Computed values

Sr5Sb3F in I4/mcm was studied in r²SCAN+rVV10, where its zz component of the F electric-field-gradient tensor in its principal axis system equals 0.156 ×10²¹ V/m² and its electric field gradient asymmetry η at the fluorine nucleus equals 0.00.
Within DFT-r2SCAN, Sr2ZrPd3As4 in P-4m2 is found to have a formation energy of -0.96 eV atom⁻¹.
Within DFT-r2SCAN, La3Au2 in I4/mmm is found to have a 5d orbital population per La atom (occupied states) of 2.2, an occupied La 5d band centre relative to E_F of -1.79 eV, a 4f orbital population per La atom (occupied states) of 0.2, an occupied La 4f band centre relative to E_F of -1.66 eV, a 5d orbital population per Au atom (occupied states) of 9.5 and an occupied Au 5d band centre relative to E_F of -4.84 eV.
ScPtGaGe in Cmc2_1 was studied in DFT-r2SCAN, where its Drude plasma frequency equals 3.76 eV, its RMS Fermi velocity equals 4.74 ×10⁵ m/s, its ρ_0λ product equals 20.3 ×10⁻¹⁶ Ω m², its minimum plasma frequency equals 3.39 eV, its maximum plasma frequency equals 4.16 eV and its resistivity scaling figure of merit ρλ for the best axis equals 16.1 ×10⁻¹⁶ Ω m².
YIrGa5 in P4/mmm was studied in DFT-r2SCAN, where its mean net atomic charge of Y from Bader analysis equals 1.53 e, its mean net atomic charge of Ir from Bader analysis equals -1.47 e and its mean net atomic charge of Ga from Bader analysis equals -0.01 e.
Within DFT-r2SCAN, KCu2Mg2V3O12 in C2/c is found to have a net magnetization of 0.00 μ_B/atom.
ScMg2In4 in Cmmm was studied in DFT-r2SCAN (remark: metallic, and in good metals electrons carry most of the heat), where its Pugh ratio (K/G) equals 1.95, its longitudinal sound velocity equals 4.04 km s⁻¹, its transverse acoustic velocity equals 2.23 km s⁻¹, its average sound speed v_avg equals 2.49 km s⁻¹, its characteristic Debye temperature Θ equals 255 K and its theoretical minimum κ_L equals 0.56 W/(m K).
Within DFT-r2SCAN, Sc2Nb2C3 in C2/m is found to have an ε″ (interband, 3 eV) of 13 and an ε″ (interband, 5 eV) of 9.7.
Within r²SCAN+rVV10, Rb2LiGdBr6 in Fm-3m is found to have an average Bader volume per Rb atom of 31.2 Å³, an average Bader volume per Li atom of 3.7 Å³, an average Bader volume per Gd atom of 16.5 Å³ and an average Bader volume per Br atom of 40.3 Å³.
C10H14FN5O5 in P2_1 was studied in r²SCAN+rVV10, where its mean net atomic charge of C from Bader analysis equals 0.91 e, its mean net atomic charge of H from Bader analysis equals 0.30 e, its mean net atomic charge of O from Bader analysis equals -1.22 e, its mean net atomic charge of N from Bader analysis equals -1.31 e and its mean net atomic charge of F from Bader analysis equals -0.67 e.
In3UBr7 in P1 was studied in r²SCAN+U, where its average volume per atom equals 35.8 Å³/atom.
Within DFT-r2SCAN, Li4OsTcO6 in C2 is found to have an effective mass m_n* for electrons 2° away from the a axis of 8.8 m0 and a m_e*[010] of 19 m0.
ZrMnAu4 in P4/mmm was studied in DFT-r2SCAN, where its zz component of the Mn electric-field-gradient tensor in its principal axis system equals -0.63 ×10²¹ V/m², its electric field gradient asymmetry η at the manganese nucleus equals 0.00, its Mn quadrupolar coupling constant C_Q (absolute value) equals 5.02 MHz and its highest-frequency Mn NQR line equals 1.51 MHz.
Sr2SBr2 in P-3m1 was studied in DFT-HSE06, where its calculated minimum vertical gap between the valence and conduction bands equals 5.00 eV and its calculated band gap with SOC equals 4.49 eV.
ZrPt4Zn3 in Pmma was studied in DFT-r2SCAN, where its ε_1 at 633 nm equals -2.8 and its absorptive part ε_2 of the complex permittivity for 633 nm light equals 20.
Within r²SCAN+U, Fe3OF5 in Pmn2_1 is found to have a calculated band gap of 0.71 eV.